According to PBEsol, Pd4AlGa3 (Im-3m) has a ΔE$_{f}$ of -0.67 eV atom⁻¹.
At the MACE-MPA-0 (machine-learned potential) level, tetragonal NbW$_{4}$ (I4/m) shows a ΔE$_{f}$ of -0.05 eV atom⁻¹.